Computed values

At the r2SCAN level, Cr2CoNi [Pmmm] shows a V_zz(Cr) of -1.40 ×10²¹ V/m², a Cr quadrupolar asymmetry parameter η_Q of 0.08, a Cr quadrupolar coupling magnitude of 5.07 MHz, a highest ν_NQR(Cr) of 2.54 MHz, a V_zz(Co) of 1.46 ×10²¹ V/m² and a Co quadrupolar asymmetry parameter η_Q of 0.24.
At the r²SCAN+rVV10 level, (N₂H₅)₄(P₄O₁₂) [P-1] shows a ΔE_hull of 130 meV/atom, a cohesive energy E_c of 4.05 eV atom⁻¹ and a ρ_calc of 1.90 g/cm^3.
At the r²SCAN+rVV10 level, Y₃In₃HfSe₈ [R-3m] shows a formation enthalpy of -1.5 eV atom⁻¹.
At the r2SCAN level, YZrCu [Cmcm] shows an unscreened Drude plasma frequency ħω_p of 3.12 eV, a smallest principal Drude plasma energy ħω_p of 2.84 eV, a lowest plasmon frequency of 13.66 eV, a plasmonic FOM (−Re ε/Im ε) at 633 nm of 0.31, a total solar absorptance of an opaque surface of 38 % and a light transmittance τ_v of a 10 nm layer of 25 %.
At the r²SCAN+rVV10 level, Sr2AuSb2 [C2/m] shows an ε″ (interband, 0.5 eV) of 3.0, an ε″ (interband, 0.75 eV) of 2.6, an ε″ (interband, 1 eV) of 3.6, an ε″ (interband, 1.25 eV) of 10, an ε″ (interband, 1.5 eV) of 12 and an ε″ (interband, 2 eV) of 13.
At the r²SCAN+rVV10 level, Ba₃GaS₄Cl [Pnma] shows a hole eff. mass (c direction) of 1.3 m_e, an effective hole mass parallel to b of 1.6 m_e and a m*_h,a of 4.1 m_e.
At the r2SCAN level, MgPd₁₄Sb [P4/mmm] shows a formation enthalpy of -0.2 eV atom⁻¹.
At the r2SCAN level, Ag₆SeSF₂ [P1] shows a conduction-band effective mass of 0.42 m_e.